formula, system, functional, remark, result
the first transition state in the aqueous oxidation of the In-As bond of In(OH)2(H2O)-AsH2 (a cluster model of InAs) by Cl2, "3 further explicit waters, etchant at 1 mol/L, multistep oxidation; at this point: In-Cl forms, As-Cl forms and Cl-Cl breaks", ωB97M-V/SMD//B3LYP-D4, -, WBI(In–As_leaving) 0.88; q_IAO(central In) 1.28 e; q_IAO(leaving As) -0.08 e
second transition state in the aqueous cleavage of the In-As bond of InCl2(H2O)-AsH2 (a cluster model of InAs) by acid hydrolysis with H3O⁺, "3 further explicit waters, etchant at 1 mol/L, hydrolysis; at this point: In-As breaks", ωB97M-V/SMD//B3LYP-D4, the vibrations don't confirm a saddle, WBI(In–As_leaving) 0.06; q_IAO(central In) 1.35 e; q_IAO(leaving As) 0.12 e
third intermediate in the aqueous cleavage of the In-As bond of In(OH)2(H2O)-AsH2 (a cluster model of InAs) by HF2⁻, "3 further explicit waters, etchant at 1 mol/L, a path on which the metal first binds the new group; at this point: with the bond whole and a new group other than water on the metal", ωB97M-V/SMD//B3LYP-D4, -, WBI(In–As_leaving) 0.59; q_IAO(central In) 1.47 e; q_IAO(leaving As) 0.33 e
intermediate in the aqueous oxidation of the In-As bond of In(OH)2(H2O)-AsH2 (a cluster model of InAs) by Cl2, "3 further explicit waters, etchant at 1 mol/L, multistep oxidation; at this point: with the bond whole and a new group other than water on the metal after the oxidant has split", ωB97M-V/SMD//B3LYP-D4, -, WBI(In–As_leaving) 0.27; q_IAO(central In) 1.40 e; q_IAO(leaving As) 0.52 e; In–Cl Wiberg index for the newly created bond 0.73